Simulation summary

r2SCAN meta-GGA predicts that the (11-20) surface of Al2PAs in P3m1 (7.9 Å film) has a CBM depth below vacuum of 3.81 eV.
RPBE gives CoNiSi4 in P4/mmm a D(E) averaged from about 0.4 eV below to about 0.4 eV above EF of 0.197 states/eV per atom.
PET-OMat-S (machine-learned potential) gives a neutral C vacancy in ZrNbC2 in R-3m (28-atom cell, from the pure elements) a defect formation energy of 0.58 eV.
DFT (PBEsol) predicts that VGaC2(11-20) surface in No. 186 (6.6 Å film) has a surface formation energy of 1.97 J m-2.
PBEsol+D3(BJ) gives the (100) surface of beta-tin-type InSb in I-4m2 (14.5 Å film) a D(E) averaged from about 0.2 eV below to about 0.2 eV above EF of 0.457 states/eV per atom.
DFT (PBEsol) predicts that Mg3SSe2(100) surface in No. 119 (4.1 Å film) has a mean NN distance of 2.427 Å, a film thickness (nucleus to nucleus) of 3.987 Å and a shortest interatomic contact of 2.362 Å.
DFT (PBEsol) predicts that niobium carbide (NbC) in No. 194 has a D(E) averaged from about 0.4 eV below to about 0.4 eV above EF of 0.490 states/eV per atom.
DFT-LDA predicts that HfCaNP(11-20) surface in No. 160 (3.5 Å film) (remark: doubtful: it includes the strain energy of another functional's geometry) has a surface formation energy of 1.08 J m-2.
MACE-MPA-0 (machine-learned potential) gives the (100) surface of W2Co2BAs in Pmn21 (5.1 Å film) a surface formation energy of 2.52 J m-2.
DFT (PBEsol) predicts that a neutral V_Ge center (site 2 of 5) in ordered Si0.5Ge0.5 in No. 44 (30-atom cell, Si-rich) has a defect formation energy of 2.85 eV.
DFT (PBE) gives a neutral Fe-on-Co antisite in Fe2CoNi5 in Pmmm (32-atom cell, from the pure elements) a defect formation energy of 0.06 eV.
DFT (PBEsol) gives the (100) surface of CrCS in Pmn21 (4.3 Å film) (remark: doubtful: the cell's symmetry or starting geometry may have kept it from a lower structure) a surface formation energy of 1.10 J m-2.
PET-OMat-S (machine-learned potential) gives a C_P center in HgNa4P2 in No. 166 (1 in 8) a ΔE_sub of 4.45 eV.
PET-MAD-S 1.6 (machine-learned potential) gives ordered Sc0.6Al0.4N in No. 71 a formation energy of -1.86 eV per atom.
DFT (PBE) gives the (111) surface of Nb3Sn in Pm-3m (9.6 Å film) a vacuum work function of 4.22 eV.
PBE+D3(BJ) gives an atomically thin sheet of 4H-tin disulfide (1 layer) an energy of cleavage of 0.31 J m-2.